AlGa5N6 (R3) was studied in GFN1-xTB (tight binding), where its elastic stiffness coefficient c44 equals 41.61 GPa, its νH equals 0.274, its empirically estimated Vickers hardness equals 7.847 GPa, its polycrystalline P-wave velocity equals 5.805 km s⁻¹, its transverse wave speed cT in a polycrystalline solid equals 3.240 km s⁻¹ and its θD from elastic constants equals 458.5 K.